First-principles data

Compound  Space group  Case  Functional  Result
MoWTe₄  Pmmn, No. 59  -  rVV10  longest Mo–X distance (X = first-shell neighbor) 2.768 Å
sodium orthostannate  P1̄, No. 2  uniaxial [001] strain of -1%  PBE0@PBE  computed energy gap 4.40 eV
ZnCu₆Ge  P6̄m2, No. 187  uniaxial [0001] strain of +1%  GGA-PBEsol  electronic density of states near the Fermi level (within about 0.2 eV) 0.301 states/eV per atom; strain energy per atom 0.684 meV/atom; σ (uniaxial, tension positive) 2.112 GPa
PbSnBa₂O₆  Fm3̄m, No. 225  ε_biax = +1.6% in the (110) plane  GGA-PBEsol  density 7.641 g/cm³; average nearest-neighbour interatomic distance 2.249 Å; minimum distance from O to its nearest neighbors 2.060 Å; longest O–X distance (X = first-shell neighbor) 2.185 Å; lattice strain Δd/d0 of the (110) planes -1.041 %
W₂V₂CN₃  Pmm2, No. 25  -  optB88-vdW  cell volume per atom 9.7 Å³/atom
NbTaAsP  Cm, No. 8  uniaxial [010] strain of -1.5%  GGA-PBEsol  cell volume per atom 16.2 Å³/atom
Sc₃YIn₄N₈  P3m1, No. 156  ε_biax = -3% in the (112̄0) plane  r²SCAN  conduction-band effective mass 0.22 m₀
MoSeTe  P-3m1  -  rev-vdW-DF2  ΔE relative to the P6̄m2 ordered structure (0% unlike pairs) -0.795 meV/atom